DFT results

r2SCAN+rVV10 gives one Ca atom on free-standing pristine monolayer GaS (at the transition state for passing through) a ΔE_def(sheet) of 3.77 eV.
r2SCAN+rVV10 predicts that one Ca atom on free-standing monolayer 1H-MoS2 with a 21.8° tilt boundary of pentagons and heptagons, with Mo-Mo bonds (at the transition state for passing through) (remark: the saddle is unconfirmed) has a ΔE_def(sheet) of 2.88 eV.
r2SCAN+rVV10 predicts that single Sr atom on freestanding 1H-phase WS2 monolayer with both S atoms removed from each of two neighbouring columns (at the saddle point for penetration through the sheet) has a ΔE_def(sheet) of 3.65 eV.